Simulation summary

Task: estimate the r2SCAN result for SnRu<sub>3</sub>YSi [P-6m2, No. 187] (remark: doubtful: it includes the strain energy of another functional's geometry).
Answer: E<sub>form</sub> -0.37 eV per atom

Task: estimate the PBE result for IrMoGe<sub>2</sub> [P2<sub>1</sub>, No. 4].
Answer: density of electronic states g(E) within roughly 0.2 eV on either side of the Fermi level 0.646 states/eV per atom

Q: What does PET-OMAD-S+D3(BJ) (machine-learned potential) give for CuAu-ordered Ga<sub>2</sub>AsSb?
A: The average volume per atom is 24.7 Å3/atom.

Task: estimate the HSE06 result for a 2D sheet of Mo<sub>2</sub>SeTe<sub>3</sub> (+1% in-plane uniaxial strain perpendicular to the shortest lattice vector) (remark: doubtful).
Answer: E<sub>vac</sub> − E<sub>VBM</sub> 5.17 eV